Calculated properties

DFT-HSE06 run on tetragonal CaBa2SbBr2Cl [#123] finished: C13 = 8.26 GPa, C33 = 75.57 GPa, C44 = 10.43 GPa, Poisson's ratio from the Hill-averaged bulk and shear moduli = 0.250, polycrystalline longitudinal sound velocity = 3.538 km/s, transverse sound velocity v_t of the polycrystalline aggregate = 2.043 km/s
SevenNet-l3i5 (machine-learned potential) run on Na3ClBr2 [P-3m1], at 0.5 GPa finished: volume = 25 Å³/atom